amorphous InGaO_x (In/Ga = 3/1), In atom (bonded to 5 O at 2.05 to 2.24 Å) (the lower in coupling of 2 such), quenched sample no. 3, free of defects; HSE06 on r2SCAN geometries (remark: such values missed their lab check, which had only other elements; a learned potential made the glass); nuclear quadrupole interaction constant C_Q(¹¹⁵In) 102 MHz
a-InGaZnO4 obtained at a quenching rate of 270 K ps⁻¹, In atom (bonded to 5 O; to 6 O without the defect; 2.65 Å from the defect) at an O vacancy holding one H (charge -1; as H on metal; the missing O was bonded to 2 In and 2 Zn; nearest metals Zn at 1.7 Å, Zn at 1.9 Å, In at 2.7 Å, In at 2.7 Å and Ga at 3.2 Å); r2SCAN meta-GGA (remark: such values missed their lab check, which had only other elements; a learned potential made the glass; metals trap two of the electrons, and in HSE06 such forms are almost never as stable as charge +1; includes a lasting rearrangement of the glass); nuclear quadrupole interaction constant C_Q(¹¹⁵In) 339 MHz; asymmetry parameter η of the electric field gradient tensor 0.59
amorphous In-Zn oxide (In:Zn = 1:1), In atom (bonded to 6 O; 3.93 Å from the defect) at interstitial H (charge +1; as a hydroxyl; nearest metals Zn at 2.4 Å, Zn at 2.6 Å, In at 2.6 Å, In at 2.8 Å and In at 3.0 Å); r2SCAN meta-GGA (remark: such values missed their lab check, which had only other elements; a learned potential made the glass); nuclear quadrupole interaction constant C_Q(¹¹⁵In) -245 MHz; asymmetry parameter η of the electric field gradient tensor 0.73
amorphous In-Ga-Zn-O (In:Ga:Zn = 2:2:1), In atom (bonded to 4 O at 2.00 to 2.10 Å), quenched sample no. 4, free of defects; LAK on r2SCAN geometries (remark: such values missed their lab check, which had only other elements; a learned potential made the glass); nuclear quadrupole interaction constant C_Q(¹¹⁵In) -327 MHz
amorphous In-Ga-Zn-O (In:Ga:Zn = 3:1:1), In atom (bonded to 7 O; to 6 O without the defect; 3.44 Å from the defect) at interstitial H (charge -1; as H on metal; nearest metals Ga at 1.6 Å, Ga at 2.1 Å, Ga at 3.1 Å, In at 3.2 Å and In at 3.2 Å); LAK on r2SCAN geometries (remark: such values missed their lab check, which had only other elements; a learned potential made the glass; usually not the lowest form at this charge); nuclear quadrupole interaction constant C_Q(¹¹⁵In) 214 MHz
amorphous In-Ga-Zn oxide (In:Ga:Zn = 2:1:3), In atom (bonded to 6 O at 2.17 to 2.38 Å), defect-free, quenched sample 2; r2SCAN meta-GGA (remark: such values missed their lab check, which had only other elements; a learned potential made the glass); nuclear quadrupole interaction constant C_Q(¹¹⁵In) 131 MHz; asymmetry parameter η of the electric field gradient tensor 0.46
amorphous In-Ga-Zn-O (In:Ga:Zn = 2:1:1), In atom (bonded to 6 O; 3.40 Å from the defect) at an O vacancy holding two H (charge 0; as two H on metals; the missing O was bonded to 1 In, 1 Ga and 2 Zn; nearest metals In at 1.9 Å, Ga at 2.0 Å, Zn at 2.1 Å, Zn at 2.2 Å and Zn at 3.6 Å); r2SCAN meta-GGA (remark: such values missed their lab check, which had only other elements; a learned potential made the glass); nuclear quadrupole interaction constant C_Q(¹¹⁵In) -314 MHz; asymmetry parameter η of the electric field gradient tensor 0.79
amorphous InZnO_x (In/Zn = 1/2), In atom (bonded to 6 O; 2.66 Å from the defect) at interstitial H (charge +1; as a hydroxyl; nearest metals Zn at 2.5 Å, In at 2.5 Å, In at 2.7 Å, In at 2.7 Å and In at 2.8 Å); HSE06 on r2SCAN geometries (remark: such values missed their lab check, which had only other elements; a learned potential made the glass); nuclear quadrupole interaction constant C_Q(¹¹⁵In) -122 MHz
amorphous In-Ga-Zn-O (In:Ga:Zn = 2:1:2), In atom (bonded to 6 O at 2.09 to 2.32 Å), quenched sample no. 2, free of defects; r2SCAN meta-GGA (remark: such values missed their lab check, which had only other elements; a learned potential made the glass); nuclear quadrupole interaction constant C_Q(¹¹⁵In) 174 MHz; asymmetry parameter η of the electric field gradient tensor 0.25
amorphous In-Ga-Zn-O (In:Ga:Zn = 1:2:1), In atom (bonded to 6 O; 3.11 Å from the defect) at interstitial H (charge -1; as H on metal; nearest metals In at 1.8 Å, Ga at 2.2 Å, Ga at 2.7 Å, Zn at 3.1 Å and In at 3.1 Å); LAK on r2SCAN geometries (remark: such values missed their lab check, which had only other elements; a learned potential made the glass; usually not the lowest form at this charge); nuclear quadrupole interaction constant C_Q(¹¹⁵In) -170 MHz
amorphous In-Ga-Zn-O (In:Ga:Zn = 1:1:2), In atom (bonded to 5 O; to 6 O without the defect; 2.45 Å from the defect) at an O vacancy (charge 0; the missing O was bonded to 1 In, 1 Ga and 2 Zn; nearest metals Zn at 1.8 Å, Ga at 2.1 Å, In at 2.5 Å, Zn at 2.6 Å and Zn at 2.9 Å); LAK on r2SCAN geometries (remark: such values missed their lab check, which had only other elements; a learned potential made the glass); nuclear quadrupole interaction constant C_Q(¹¹⁵In) 236 MHz
amorphous In-Ga-Zn-O (In:Ga:Zn = 5:1:3), In atom (bonded to 5 O; 2.09 Å from the defect) at an O vacancy (charge +2; the missing O was bonded to 4 In; nearest metals In at 2.1 Å, In at 2.4 Å, In at 2.5 Å, In at 2.6 Å and Zn at 3.7 Å); LAK on r2SCAN geometries (remark: such values missed their lab check, which had only other elements; a learned potential made the glass); nuclear quadrupole interaction constant C_Q(¹¹⁵In) 193 MHz
a-In2O3, In atom (bonded to 6 O at 2.10 to 2.27 Å), quenched sample no. 1, free of defects; r2SCAN with semicore states (remark: such values missed their lab check, which had only other elements; a learned potential made the glass); nuclear quadrupole interaction constant C_Q(¹¹⁵In) -95 MHz
amorphous In-Ga-Zn-O (In:Ga:Zn = 3:1:2), In atom (bonded to 6 O; 2.72 Å from the defect) at interstitial H (charge +1; as a hydroxyl; nearest metals Zn at 2.5 Å, In at 2.7 Å, Ga at 2.8 Å, Ga at 3.0 Å and In at 3.1 Å); r2SCAN meta-GGA (remark: such values missed their lab check, which had only other elements; a learned potential made the glass; the structure isn't a minimum in HSE06); nuclear quadrupole interaction constant C_Q(¹¹⁵In) 159 MHz; asymmetry parameter η of the electric field gradient tensor 0.68
amorphous In-Ga-Zn-O (In:Ga:Zn = 3:2:1), In atom (bonded to 5 O at 2.02 to 2.54 Å), quenched sample no. 2, free of defects; HSE06 on r2SCAN geometries (remark: such values missed their lab check, which had only other elements; a learned potential made the glass); nuclear quadrupole interaction constant C_Q(¹¹⁵In) 253 MHz
amorphous In-Ga-Zn oxide (In:Ga:Zn = 4:1:1), In atom (bonded to 6 O; 3.40 Å from the defect) at an O vacancy holding one H (charge -1; as H on metal; the missing O was bonded to 1 In and 2 Ga; nearest metals Zn at 1.7 Å, In at 1.8 Å, In at 2.3 Å, In at 2.4 Å and Ga at 3.5 Å); LAK on r2SCAN geometries (remark: such values missed their lab check, which had only other elements; a learned potential made the glass; metals trap two of the electrons, and in HSE06 such forms are almost never as stable as charge +1; the sign means little, as η is near 1); nuclear quadrupole interaction constant C_Q(¹¹⁵In) 114 MHz